Computed values

(Li, Ga)-codoped w-ZnO with Li on 8.33% and Ga on 8.33% of cation sites (stress-free, single Zn<sub>40</sub>Li<sub>4</sub>Ga<sub>4</sub>O<sub>48</sub> special quasirandom structure, lowest-barrier path found without constraints for polarization reversal in 48 formula units) was studied in LDA (remark: not checked against measurements), where its energy barrier to polarisation reversal, ΔE<sub>b</sub> equals 53.3 meV per formula unit.
Within GGA-PBEsol, HfO<sub>2</sub> (polar orthorhombic Pca2₁) doped with Ga on 18.8% of the cation sublattice and charge-balanced by vacancies on 4.69% of O sites (stress-free, single Hf<sub>26</sub>Ga<sub>6</sub>O<sub>61</sub> special quasirandom structure, lowest-barrier path found without constraints for polarization reversal in 32 formula units) (remark: not checked against measurements) is found to have an energy barrier to polarisation reversal, ΔE<sub>b</sub> of 71.0 meV per formula unit.
Within r²SCAN, wurtzite Al0.75Sc0.25N with Y on 16.7% of the cation sites (stress-free, one quasi-random Al28Sc12Y8N48 cell, lowest unconstrained path found for polarization reversal in 48 formula units) (remark: not checked against measurements) is found to have an energy barrier to polarisation reversal, ΔE<sub>b</sub> of 45.0 meV per formula unit.
wurtzite Al<sub>0.75</sub>Sc<sub>0.25</sub>N with 16.7% La on the cation sublattice (ε = -2% (biaxial), (0001) film, Al<sub>28</sub>Sc<sub>12</sub>La<sub>8</sub>N<sub>48</sub> SQS supercell, collective wurtzite-to-wurtzite inversion via the layered-hexagonal geometry) was studied in LDA (remark: not checked against measurements), where its energy barrier to polarisation reversal, ΔE<sub>b</sub> equals 373.8 meV per formula unit, its E<sub>reversed</sub> − E<sub>initial</sub> (dopants fixed in place) equals -6.4 meV per formula unit and its c-axis spontaneous polarization, half the polarization change on switching equals 115.4 μC/cm2.
Within HSE06 on r²SCAN+rVV10 geometries, polar orthorhombic (space group No. 29) Hf<sub>0.5</sub>Zr<sub>0.5</sub>O<sub>2</sub> co-substituted with Al (6.25% of cation sites) and Ge (3.12% of cation sites) plus compensating O-site vacancies (1.56% of O sites) (stress-free, single Zr<sub>15</sub>Hf<sub>14</sub>Al<sub>2</sub>GeO<sub>63</sub> special quasirandom structure, lowest-barrier path found without constraints for polarization reversal in 32 formula units) (remark: not checked against measurements) is found to have an energy barrier to polarisation reversal, ΔE<sub>b</sub> of 18.6 meV per formula unit.
Within r²SCAN, orthorhombic (oIII, Pca2_1) HfO<sub>2</sub> with 1.56% of its oxygen sites left vacant without charge compensation ((001) film at -2% biaxial strain, Hf32O63 cell, lowest unconstrained path found for polarization reversal in 32 formula units) (remark: not checked against measurements; a path that begins at a vacancy wasn't tried) is found to have an energy barrier to polarisation reversal, ΔE<sub>b</sub> of 34.0 meV per formula unit.
Within r²SCAN, polar o-ZrO<sub>2</sub> co-doped on the cation sublattice with Lu (12.5%) and Nb (12.5%) (stress-free, single Zr<sub>24</sub>Lu<sub>4</sub>Nb<sub>4</sub>O<sub>64</sub> special quasirandom structure, lowest-barrier path found without constraints for polarization reversal in 32 formula units) (remark: not checked against measurements) is found to have an energy barrier to polarisation reversal, ΔE<sub>b</sub> of 20.4 meV per formula unit.
Within HSE06 on r²SCAN+rVV10 geometries, Hf<sub>0.5</sub>Zr<sub>0.5</sub>O<sub>2</sub> (polar orthorhombic Pca2₁) doped with Y on 6.25% of the cation sublattice and charge-balanced by vacancies on 1.56% of O sites ((111) thin film, in-plane biaxial strain +3%, one Hf<sub>15</sub>Zr<sub>15</sub>Y<sub>2</sub>O<sub>63</sub> quasirandom supercell, homogeneous ferroelectric switching along the polar/spacer layer-exchange path) (remark: not checked against measurements; the band's highest image may be no saddle) is found to have an energy barrier to polarisation reversal, ΔE<sub>b</sub> of 11.8 meV per formula unit.
orthorhombic (oIII, Pca2_1) HfO<sub>2</sub> with 3.12% of its oxygen sites left vacant without charge compensation ((001) film at 0% biaxial strain, Hf32O62 cell, uniform polarization reversal with the polar and spacer layers swapping roles) was studied in LDA (remark: not checked against measurements), where its energy barrier to polarisation reversal, ΔE<sub>b</sub> equals 80.3 meV per formula unit, its E<sub>reversed</sub> − E<sub>initial</sub> (dopants fixed in place) equals 11.8 meV per formula unit and its c-axis spontaneous polarization, half the polarization change on switching equals 57.8 μC/cm2.
Within LDA, polar orthorhombic (Pca21) HfO2 ((101) film at -3% biaxial strain, uniform polarization reversal with oxygen crossing the cation planes, through Pbcm) (remark: not checked against measurements) is found to have an energy barrier to polarisation reversal, ΔE<sub>b</sub> of 128.5 meV per formula unit and a c-axis spontaneous polarization, half the polarization change on switching of 65.5 μC/cm2.
Within LDA, polar o-HfO<sub>2</sub> co-doped on the cation sublattice with In (6.25%) and Nb (6.25%) (stress-free, single Hf<sub>28</sub>In<sub>2</sub>Nb<sub>2</sub>O<sub>64</sub> special quasirandom structure, lowest-barrier path found without constraints for polarization reversal in 32 formula units) (remark: not checked against measurements) is found to have an energy barrier to polarisation reversal, ΔE<sub>b</sub> of 49.5 meV per formula unit.
Within r²SCAN, ZrO<sub>2</sub> (polar orthorhombic Pca2₁) doped with Ca on 3.12% of the cation sublattice and charge-balanced by vacancies on 1.56% of O sites ((111) thin film, in-plane biaxial strain -2%, one Zr<sub>31</sub>CaO<sub>63</sub> quasirandom supercell, homogeneous ferroelectric switching with the path passing through the tetragonal polymorph) (remark: not checked against measurements) is found to have an energy barrier to polarisation reversal, ΔE<sub>b</sub> of 31.0 meV per formula unit, an E<sub>reversed</sub> − E<sub>initial</sub> (dopants fixed in place) of 19.3 meV per formula unit and a c-axis spontaneous polarization, half the polarization change on switching of 49.8 μC/cm2.
Within r²SCAN+rVV10, wurtzite GaN with 16.7% Sc on the cation sublattice ((0001)-oriented film at -2% biaxial strain, single Ga<sub>40</sub>Sc<sub>8</sub>N<sub>48</sub> special quasirandom structure, lowest unconstrained polarization-switching path found for 48 formula units) (remark: not checked against measurements) is found to have an energy barrier to polarisation reversal, ΔE<sub>b</sub> of 115.5 meV per formula unit.
wurtzite-structure ZnO (stress-free, lowest unconstrained path found for polarization reversal in 48 formula units) was studied in r²SCAN (remark: not checked against measurements), where its energy barrier to polarisation reversal, ΔE<sub>b</sub> equals 61.9 meV per formula unit.
Pca21-phase HfO<sub>2</sub> containing Ce on 12.5% of the cation sites, the dopants grouped on adjacent sites (crossing pathway (O through the cation planes, via Pbcm), uniform ferroelectric switching in a Hf<sub>28</sub>Ce<sub>4</sub>O<sub>64</sub> supercell at zero stress) was studied in r²SCAN (remark: not checked against measurements), where its energy barrier to polarisation reversal, ΔE<sub>b</sub> equals 176.3 meV per formula unit, its E<sub>reversed</sub> − E<sub>initial</sub> (dopants fixed in place) equals 0.0 meV per formula unit and its c-axis spontaneous polarization, half the polarization change on switching equals 72.8 μC/cm2.
Within r²SCAN+rVV10, polar o-Hf<sub>0.5</sub>Zr<sub>0.5</sub>O<sub>2</sub> co-doped on the cation sublattice with Ga (6.25%) and Ta (6.25%) (stress-free, single Hf<sub>14</sub>Zr<sub>14</sub>Ga<sub>2</sub>Ta<sub>2</sub>O<sub>64</sub> special quasirandom structure, lowest-barrier path found without constraints for polarization reversal in 32 formula units) (remark: not checked against measurements) is found to have an energy barrier to polarisation reversal, ΔE<sub>b</sub> of 29.2 meV per formula unit.
Within GGA-PBEsol, polar orthorhombic (Pca21) HfO2 with Mg on 3.12% of the cation sites and compensating vacancies on 1.56% of the O sites ((001) film at +1% biaxial strain, one quasi-random Hf31MgO63 cell, uniform polarization reversal with oxygen crossing the cation planes, through Pbcm) (remark: not checked against measurements) is found to have an energy barrier to polarisation reversal, ΔE<sub>b</sub> of 163.7 meV per formula unit, an E<sub>reversed</sub> − E<sub>initial</sub> (dopants fixed in place) of 0.0 meV per formula unit and a c-axis spontaneous polarization, half the polarization change on switching of 67.4 μC/cm2.
polar orthorhombic (Pca21) HfO2 with Sr on 3.12% of the cation sites and compensating vacancies on 1.56% of the O sites ((001) film at -3% biaxial strain, one quasi-random Hf31SrO63 cell, uniform polarization reversal with oxygen crossing the cation planes, through Pbcm) was studied in r²SCAN (remark: not checked against measurements), where its energy barrier to polarisation reversal, ΔE<sub>b</sub> equals 132.1 meV per formula unit, its E<sub>reversed</sub> − E<sub>initial</sub> (dopants fixed in place) equals -0.1 meV per formula unit and its c-axis spontaneous polarization, half the polarization change on switching equals 64.8 μC/cm2.
wurtzite Al0.67Sc0.33N with La on 8.33% of the cation sites ((0001) film at -1% biaxial strain, one quasi-random Al28Sc16La4N48 cell, uniform polarization reversal through the layered hexagonal structure) was studied in GGA-PBEsol (remark: not checked against measurements), where its energy barrier to polarisation reversal, ΔE<sub>b</sub> equals 318.9 meV per formula unit, its E<sub>reversed</sub> − E<sub>initial</sub> (dopants fixed in place) equals 11.1 meV per formula unit and its c-axis spontaneous polarization, half the polarization change on switching equals 108.9 μC/cm2.
orthorhombic (oIII, Pca2_1) Hf<sub>0.75</sub>Zr<sub>0.25</sub>O<sub>2</sub> with 1.56% of its oxygen sites left vacant without charge compensation (fully relaxed, one Hf<sub>24</sub>Zr<sub>8</sub>O<sub>63</sub> SQS, uniform shift-across (SA) switching path through Pbcm, O passing through the cation planes) was studied in GGA-PBEsol (remark: not checked against measurements), where its energy barrier to polarisation reversal, ΔE<sub>b</sub> equals 150.8 meV per formula unit, its E<sub>reversed</sub> − E<sub>initial</sub> (dopants fixed in place) equals 1.4 meV per formula unit and its c-axis spontaneous polarization, half the polarization change on switching equals 66.6 μC/cm2.
Within r²SCAN+rVV10, wurtzite AlN with 50% Ga on the cation sublattice (stress-free, single Al<sub>24</sub>Ga<sub>24</sub>N<sub>48</sub> special quasirandom structure, lowest-barrier path found without constraints for polarization reversal in 48 formula units) (remark: not checked against measurements) is found to have an energy barrier to polarisation reversal, ΔE<sub>b</sub> of 106.9 meV per formula unit.
polar o-Hf<sub>0.5</sub>Zr<sub>0.5</sub>O<sub>2</sub> co-doped with cation-site Y (6.25%) and anion-site F (3.12%) (all stresses relaxed to zero, one SQS model Hf<sub>15</sub>Zr<sub>15</sub>Y<sub>2</sub>O<sub>62</sub>F<sub>2</sub>, homogeneous (not domain-wall) switching with polar and spacer layers swapped) was studied in GGA-PBEsol (remark: not checked against measurements), where its energy barrier to polarisation reversal, ΔE<sub>b</sub> equals 69.8 meV per formula unit, its E<sub>reversed</sub> − E<sub>initial</sub> (dopants fixed in place) equals 36.3 meV per formula unit and its c-axis spontaneous polarization, half the polarization change on switching equals 51.4 μC/cm2.
wurtzite GaN with B on 12.5% of the cation sites (stress-free, one quasi-random Ga42B6N48 cell, uniform polarization reversal through the layered hexagonal structure) was studied in HSE06 on r²SCAN+rVV10 geometries (remark: not checked against measurements), where its energy barrier to polarisation reversal, ΔE<sub>b</sub> equals 406.0 meV per formula unit.
Within HSE06 on r²SCAN+rVV10 geometries, wurtzite Al<sub>0.75</sub>Sc<sub>0.25</sub>N with 4.17% In on the cation sublattice (stress-free, single Al<sub>34</sub>Sc<sub>12</sub>In<sub>2</sub>N<sub>48</sub> special quasirandom structure, lowest-barrier path found without constraints for polarization reversal in 48 formula units) (remark: not checked against measurements) is found to have an energy barrier to polarisation reversal, ΔE<sub>b</sub> of 72.4 meV per formula unit.
Within r²SCAN, (Mg, V)-codoped w-AlN with Mg on 16.7% and V on 8.33% of cation sites (stress-free, single Al<sub>36</sub>Mg<sub>8</sub>V<sub>4</sub>N<sub>48</sub> special quasirandom structure, lowest-barrier path found without constraints for polarization reversal in 48 formula units) (remark: not checked against measurements) is found to have an energy barrier to polarisation reversal, ΔE<sub>b</sub> of 79.6 meV per formula unit.
polar orthorhombic (Pca21) Hf0.5Zr0.5O2 with Al on 6.25% of the cation sites and compensating vacancies on 1.56% of the O sites ((111) film at -1% biaxial strain, one quasi-random Hf15Zr15Al2O63 cell, uniform polarization reversal with oxygen crossing the cation planes, through Pbcm) was studied in r²SCAN+rVV10 (remark: not checked against measurements), where its energy barrier to polarisation reversal, ΔE<sub>b</sub> equals 135.3 meV per formula unit, its E<sub>reversed</sub> − E<sub>initial</sub> (dopants fixed in place) equals 11.1 meV per formula unit, its c-axis spontaneous polarization, half the polarization change on switching equals 72.2 μC/cm2 and its P<sub>s</sub> (⊥ film plane) equals 42.7 μC/cm2.
Within HSE06 on r²SCAN+rVV10 geometries, ZrO<sub>2</sub> (polar orthorhombic Pca2₁) doped with Ca on 6.25% of the cation sublattice and charge-balanced by vacancies on 3.12% of O sites (stress-free, single Zr<sub>30</sub>Ca<sub>2</sub>O<sub>62</sub> special quasirandom structure, lowest-barrier path found without constraints for polarization reversal in 32 formula units) (remark: not checked against measurements; the polar phase is strongly distorted) is found to have an energy barrier to polarisation reversal, ΔE<sub>b</sub> of 20.7 meV per formula unit.
Within r²SCAN+rVV10, (Mg, Si)-codoped w-GaN with Mg on 12.5% and Si on 12.5% of cation sites (stress-free, single Ga<sub>36</sub>Mg<sub>6</sub>Si<sub>6</sub>N<sub>48</sub> special quasirandom structure, collective polarization reversal through the hexagonal-BN-like intermediate) (remark: not checked against measurements) is found to have an energy barrier to polarisation reversal, ΔE<sub>b</sub> of 424.4 meV per formula unit, an E<sub>reversed</sub> − E<sub>initial</sub> (dopants fixed in place) of 1.7 meV per formula unit and a c-axis spontaneous polarization, half the polarization change on switching of 134.7 μC/cm2.
Within HSE06 on r²SCAN+rVV10 geometries, wurtzite AlN with 50% Sc on the cation sublattice (ε = +2% (biaxial), (0001) film, Al<sub>24</sub>Sc<sub>24</sub>N<sub>48</sub> SQS supercell, collective wurtzite-to-wurtzite inversion via the layered-hexagonal geometry) (remark: not checked against measurements) is found to have an energy barrier to polarisation reversal, ΔE<sub>b</sub> of 14.6 meV per formula unit.
ZrO<sub>2</sub> (polar orthorhombic Pca2₁) doped with Y on 6.25% of the cation sublattice and charge-balanced by vacancies on 1.56% of O sites ((111) thin film, in-plane biaxial strain -2%, one Zr<sub>30</sub>Y<sub>2</sub>O<sub>63</sub> quasirandom supercell, homogeneous ferroelectric switching with the path passing through the tetragonal polymorph) was studied in HSE06 on r²SCAN+rVV10 geometries (remark: not checked against measurements), where its energy barrier to polarisation reversal, ΔE<sub>b</sub> equals 25.6 meV per formula unit.
Within GGA-PBEsol, polar orthorhombic (Pca21) HfO2 with Y on 12.5% of the cation sites and Nb on 12.5% of the cation sites (stress-free, one quasi-random Hf24Y4Nb4O64 cell, uniform polarization reversal with oxygen crossing the cation planes, through Pbcm) (remark: not checked against measurements) is found to have an energy barrier to polarisation reversal, ΔE<sub>b</sub> of 142.6 meV per formula unit, an E<sub>reversed</sub> − E<sub>initial</sub> (dopants fixed in place) of 0.7 meV per formula unit and a c-axis spontaneous polarization, half the polarization change on switching of 67.4 μC/cm2.
polar o-ZrO<sub>2</sub> co-doped on the cation sublattice with In (3.12%) and Nb (3.12%) (fully relaxed, one Zr<sub>30</sub>InNbO<sub>64</sub> SQS, uniform shift-across (SA) switching path through Pbcm, O passing through the cation planes) was studied in r²SCAN+rVV10 (remark: not checked against measurements), where its energy barrier to polarisation reversal, ΔE<sub>b</sub> equals 127.8 meV per formula unit, its E<sub>reversed</sub> − E<sub>initial</sub> (dopants fixed in place) equals -0.1 meV per formula unit and its c-axis spontaneous polarization, half the polarization change on switching equals 66.8 μC/cm2.